When a neutral V(Sc) center in ScTi3As2 in I4mm (30-site supercell) is calculated with r²SCAN, the mean outward displacement of first-shell atoms from the defect site is -0.033 angstrom and the largest host-atom relaxation distance is 0.051 angstrom.